Calculated properties

* gas-phase dissociative electron attachment e⁻ + Mo(OEt) → Mo + OEt⁻: B2GP-PLYP-D3(BJ)//ωB97X-D3(BJ) (remark: not checked against measurements) thermochemical threshold energy at 0 K 1.54 eV